Calculations on a pair made of Si on the Al site and Ga on the Al site in θ-Al2O3 (space group C2/m) (charge 0, spin 1/2, on the Al site with 4 O at a mean 1.77 Å and the Al site with 4 O at a mean 1.77 Å, about C1 symmetry, nucleus: Al with 6 O at 1.80 to 2.02 Å, 3.28 Å from the atom with the most spin) with HSE (remark: this charge is never the stable one; the isotropic part lacks core polarization) yield an isotropic hyperfine parameter a for ²⁷Al of 71.1 MHz and a ²⁷Al anisotropic hyperfine constant b (A∥ = a + 2b) of 3.60 MHz.

Calculations on a pair made of Si on the Al site and Ca on the Al site in AlN (charge +1, spin 1/2, about C1 symmetry, nucleus: Al with 4 N at 1.86 to 1.94 Å, 1.94 Å from the atom with the most spin) with HSE (remark: the isotropic part lacks core polarization) yield an isotropic hyperfine parameter a for ²⁷Al of -21.6 MHz and a ²⁷Al anisotropic hyperfine constant b (A∥ = a + 2b) of 0.95 MHz.